cubic ZrPd2Mg (Fm-3m, cubic)
functional: r2SCAN meta-GGA
remark: without LO-TO splitting
highest optical phonon frequency at Γ: 261 cm⁻¹

BaAg2S2 (I4/mmm)
functional: PET-OMAD-S (machine-learned potential)
remark: without LO-TO splitting
highest optical phonon frequency at Γ: 262 cm⁻¹